Calculated properties

Task: estimate the binary-encounter-Bethe (BEB) theory on G0W0 levels//ωB97X-D3(BJ) result for gaseous GeCl2(OiPr) (name: dichloro(isopropoxo)germanium) (remark: not checked against measurements).
Answer: Maxwellian-averaged ionization rate coefficient at an electron temperature of 2 eV 3.7e-16 m³/s, Maxwellian-averaged ionization rate coefficient at an electron temperature of 3 eV 3.5e-15 m³/s, Maxwellian-averaged ionization rate coefficient at an electron temperature of 5 eV 2.5e-14 m³/s and Maxwellian-averaged ionization rate coefficient at an electron temperature of 10 eV 1.4e-13 m³/s